Simulation summary

Crystal  Symmetry  Method  Ce³⁺ Stokes shift [eV]
BeCa₂F₆  C2/c, No. 15  PBEsol ΔSCF  0.45